First-principles data

When chalcopyrite ZGP [No. 122] is calculated with r2SCAN meta-GGA (remark: signs depend on the cell's orientation), the ionic part of the EO coefficient r63 is 0.42 pm/V and the ionic part of the EO coefficient r41 is 0.36 pm/V. We ran r2SCAN meta-GGA on chalcopyrite BeGeAs₂ (remark: signs depend on the cell's orientation) and found that its ionic part of the EO coefficient r63 is 0.25 pm/V and its ionic part of the EO coefficient r41 is 0.42 pm/V. We ran r2SCAN meta-GGA on CuBSe₂ [No. 33] (remark: signs depend on the cell's orientation) and found that its ionic part of the EO coefficient r13 is -0.21 pm/V, its ionic part of the EO coefficient r33 is -0.38 pm/V, its ionic part of the EO coefficient r51 is -0.03 pm/V, its ionic part of the EO coefficient r42 is -0.23 pm/V and its ionic part of the EO coefficient r23 is -0.09 pm/V. We ran r2SCAN meta-GGA on NbSb₃P₆O₂₄ [No. 146] (remark: signs depend on the cell's orientation) and found that its ionic part of the EO coefficient r11 is -1.00 pm/V, its ionic part of the EO coefficient r41 is 0.83 pm/V, its ionic part of the EO coefficient r51 is -0.45 pm/V, its ionic part of the EO coefficient r33 is -0.13 pm/V, its ionic part of the EO coefficient r13 is 0.56 pm/V and its ionic part of the EO coefficient r22 is 0.44 pm/V. We ran r2SCAN meta-GGA on BaAg2SiS4 [I222] (remark: signs depend on the cell's orientation) and found that its ionic part of the EO coefficient r52 is 2.50 pm/V, its ionic part of the EO coefficient r41 is 2.02 pm/V and its ionic part of the EO coefficient r63 is 1.44 pm/V. We ran r²SCAN and r²SCAN+rVV10 on barium trisulfide (BaS₃) [No. 18] (remark: signs depend on the cell's orientation) and found that its ionic part of the EO coefficient r41 is -0.25 pm/V, its ionic part of the EO coefficient r63 is -0.10 pm/V and its ionic part of the EO coefficient r52 is 0.54 pm/V. When sodalite-type Ga₃Li₄Si₃O₁₂Cl is calculated with r2SCAN meta-GGA (remark: signs depend on the cell's orientation), the ionic part of the EO coefficient r41 is -0.23 pm/V. We ran r2SCAN meta-GGA on RbSbB2O6 [Cc] (remark: signs depend on the cell's orientation) and found that its ionic part of the EO coefficient r11 is 0.41 pm/V, its ionic part of the EO coefficient r23 is 0.22 pm/V, its ionic part of the EO coefficient r13 is -0.32 pm/V, its ionic part of the EO coefficient r31 is -0.44 pm/V, its ionic part of the EO coefficient r42 is 0.06 pm/V and its ionic part of the EO coefficient r51 is -0.20 pm/V. When CdCu₂SiTe₂S₂ [No. 5] is calculated with r2SCAN meta-GGA (remark: signs depend on the cell's orientation), the ionic part of the EO coefficient r32 is 1.02 pm/V, the ionic part of the EO coefficient r43 is 0.49 pm/V, the ionic part of the EO coefficient r63 is 0.65 pm/V, the ionic part of the EO coefficient r52 is 0.52 pm/V, the ionic part of the EO coefficient r22 is 0.67 pm/V and the ionic part of the EO coefficient r41 is 0.09 pm/V. When ZnS [P3m1] is calculated with r2SCAN meta-GGA (remark: signs depend on the cell's orientation), the ionic part of the EO coefficient r33 is -0.50 pm/V, the ionic part of the EO coefficient r13 is 0.28 pm/V, the ionic part of the EO coefficient r51 is 0.28 pm/V and the ionic part of the EO coefficient r22 is 0.00 pm/V. We ran r2SCAN meta-GGA on LaBS3 [Pna21] (remark: signs depend on the cell's orientation) and found that its ionic part of the EO coefficient r42 is -2.58 pm/V, its ionic part of the EO coefficient r23 is -1.53 pm/V, its ionic part of the EO coefficient r33 is 0.85 pm/V, its ionic part of the EO coefficient r13 is -0.50 pm/V and its ionic part of the EO coefficient r51 is -0.46 pm/V. When AgYTeSe [No. 4] is calculated with r²SCAN and r²SCAN+rVV10 (remark: signs depend on the cell's orientation), the ionic part of the EO coefficient r22 is -0.21 pm/V, the ionic part of the EO coefficient r43 is 0.92 pm/V, the ionic part of the EO coefficient r61 is -0.38 pm/V, the ionic part of the EO coefficient r32 is 0.57 pm/V, the ionic part of the EO coefficient r12 is 0.16 pm/V and the ionic part of the EO coefficient r63 is -0.32 pm/V. When Y4O(NO3)(OH)9 [P21] is calculated with r2SCAN meta-GGA (remark: signs depend on the cell's orientation), the ionic part of the EO coefficient r52 is 0.54 pm/V, the ionic part of the EO coefficient r63 is 0.28 pm/V, the ionic part of the EO coefficient r43 is -0.47 pm/V, the ionic part of the EO coefficient r61 is 0.32 pm/V, the ionic part of the EO coefficient r41 is 0.16 pm/V and the ionic part of the EO coefficient r12 is 0.26 pm/V. We ran r2SCAN meta-GGA on Bi2MgTiO6 [P1] (remark: signs depend on the cell's orientation) and found that its ionic part of the EO coefficient r11 is -17.4 pm/V, its ionic part of the EO coefficient r22 is -15.6 pm/V, its ionic part of the EO coefficient r12 is 10.5 pm/V, its ionic part of the EO coefficient r62 is -5.22 pm/V, its ionic part of the EO coefficient r51 is 4.86 pm/V and its ionic part of the EO coefficient r33 is 3.10 pm/V. We ran r2SCAN meta-GGA on Ga3AsS3 [Cm] (remark: signs depend on the cell's orientation) and found that its ionic part of the EO coefficient r11 is 0.28 pm/V, its ionic part of the EO coefficient r42 is 0.40 pm/V, its ionic part of the EO coefficient r33 is -0.30 pm/V, its ionic part of the EO coefficient r51 is -0.04 pm/V, its ionic part of the EO coefficient r31 is -0.09 pm/V and its ionic part of the EO coefficient r23 is -0.15 pm/V. We ran r²SCAN and r²SCAN+rVV10 on InSbS [No. 8] (remark: signs depend on the cell's orientation) and found that its ionic part of the EO coefficient r33 is -3.46 pm/V, its ionic part of the EO coefficient r51 is -4.84 pm/V, its ionic part of the EO coefficient r42 is -3.21 pm/V, its ionic part of the EO coefficient r21 is -2.94 pm/V, its ionic part of the EO coefficient r13 is -1.39 pm/V and its ionic part of the EO coefficient r23 is -2.15 pm/V.